Simulation summary

formula, symmetry, theory, result
Hf4AuZn, "P4/mmm, tetragonal", r2SCAN, CIE L* 77; colour parameter a* 5; CIELAB b* -3; chroma in the CIE L*a*b* colour space 6
Ag2NiRhF8, "P2/m, monoclinic", HSE06, maximum absolute local magnetic moment on Ni (atomic-sphere integration) 1.72 Bohr magnetons; maximum absolute local magnetic moment on Ag (atomic-sphere integration) 0.30 Bohr magnetons
Eu2IrGa3, P63/mmc, r2SCAN, mean imaginary dielectric constant ε₂ due to interband transitions at wavelengths of 800 to 2500 nm 33
RbYMnTe3, Cmcm, r2SCAN+rVV10, conduction-band density-of-states effective mass 4.7 m_0; CB effective density of states at room temperature 2.6e+20 per cm³; energy distance to the next-lowest conduction band with the same spin orientation 0.00 eV; m_h* 1.0 m_0; valence-band density-of-states effective mass 1.3 m_0; N_v at room temperature 3.9e+19 per cm³
Sc6P2O, "P21/c, monoclinic", r2SCAN, enthalpy of formation -1.50 eV per atom
Ag12ZnAl3, P4/mmm, r2SCAN, atomic volume 16.6 Å^3/atom
TaW5Mo3, "P-1, triclinic", r2SCAN, tantalum 5d density of states at the Fermi energy per eV per tantalum atom 0.30; tungsten 5d density of states at the Fermi energy per eV per tungsten atom 0.31; molybdenum 4d density of states at the Fermi energy per eV per molybdenum atom 0.32
Zr6CuAu, Pm-3, r2SCAN, DOS at the Fermi level 1.18 per eV per atom
Sc2Rh5Si, "Pbam, orthorhombic", r2SCAN, Bader partial charge averaged over Sc sites 1.58 e; Bader partial charge averaged over Rh sites -0.74 e; Bader partial charge averaged over Si sites 0.54 e
La5Mg2, "C2/m, monoclinic", r2SCAN, minimum La–Mg interatomic distance 3.41 angstrom
SrCa2CuF8, "P-1, triclinic", r2SCAN, elastic constant C11 92.9 GPa; elastic constant C12 34.4 GPa; elastic constant C13 47.9 GPa; elastic constant C22 116 GPa; elastic constant C23 39.1 GPa; elastic constant C33 99.0 GPa
CaCu3Zn2, "P6/mmm, hexagonal", r2SCAN, Cu 3d orbital occupancy per atom 9.8; centre of gravity of the occupied Cu 3d states with respect to the Fermi energy -3.15 eV; Zn 3d orbital occupancy per atom 10; centre of gravity of the occupied Zn 3d states with respect to the Fermi energy -7.56 eV
LaAu2Zn, Pnma, r2SCAN, density of states at the Fermi energy including spin-orbit interaction 0.41 per eV per atom
Nb4Ru4Ir, I4/mmm, r2SCAN, ε_1 at 633 nm 3.0; imaginary part of the dielectric function at 633 nm 33
Y4ZnSeS2, P2/m, r2SCAN, imaginary part of the interband dielectric function at 0.5 eV 46; imaginary part of the interband dielectric function at 0.75 eV 25; imaginary part of the interband dielectric function at 1 eV 24; imaginary part of the interband dielectric function at 1.25 eV 20; imaginary part of the interband dielectric function at 1.5 eV 16; imaginary part of the interband dielectric function at 2 eV 9.6
TaNi2Ir, Amm2, r2SCAN, DOS at the Fermi level 0.28 per eV per atom